Computed values

crystal & space group & method & a-axis lattice constant [Å] & theoretical density [g/cc] & average nearest-neighbor distance [Å] \\
\hline
Co4MnY & F-43m, No. 216 & DFT (PBEsol) & 6.838 & 7.886 & 2.544 \\